Simulation summary

compound	system	method	remark	result
C on Si's site near the interface of nitrided SiO2 on the polar faces of 4H-SiC	5.6 Å into the amorphous SiO2 from interface 2, the C face, (000-1), of 4H-SiC against nitrided SiO2, at a site bonded to 4 O, Fermi level at the VBM of 4H-SiC, against graphite and Si	hybrid DFT (HSE06)	one site in one model; not checked against measurements	ΔE<sub>f</sub>, charge state 0 6.97 eV
NH<sub>2</sub> on EtCp-precovered Mo(110) (2.3 EtCp/nm²)	periodic surface cell of 1.75 square nanometres	RPBE//rev-vdW-DF2	the same calculation in rev-vdW-DF2 missed its lab check on clean surfaces	ΔE<sub>f</sub> [NH<sub>3</sub>(g)/H<sub>2</sub>(g) reference] -0.04 eV
Al vacancy near the SiO<sub>2</sub>/polar-Al<sub>0.25</sub>Ga<sub>0.75</sub>N interfaces	5.9 Å into the Al0.25Ga0.75N from interface 1, the metal face, (0001), of Al0.25Ga0.75N against SiO2, at a site bonded to 4 N, Fermi level at the VBM of Al0.25Ga0.75N, against fcc Al	HISS	one site in one model; the defect moves or rebonds away from this site; includes a wider rearrangement of the stack; not converged with the cell's size; an unsure charge correction; a hybrid's energy for a metal is a doubtful reference; not checked against measurements	ΔE<sub>f</sub>, charge state +4 5.31 eV
interstitial oxygen near the interface between amorphous Al<sub>2</sub>O<sub>3</sub> and the underlying amorphous InGaZn<sub>4</sub>O<sub>7</sub>	5.7 Å into the amorphous InGaZn<sub>4</sub>O<sub>7</sub> layer from interface #1, charge-+1 geometry bonded to 1 Ga + 2 Zn, charge--2 geometry bonded to 3 Ga, E<sub>F</sub> at a-InGaZn<sub>4</sub>O<sub>7</sub> VBM, against the O<sub>2</sub> molecule	DFT (r2SCAN)	one site in one model; includes a wider rearrangement of the stack; the defect moves or rebonds away from this site; not converged with the cell's size; its depth differs with its charge; not checked against measurements	ΔE<sub>f</sub>, charge state -2 2.24 eV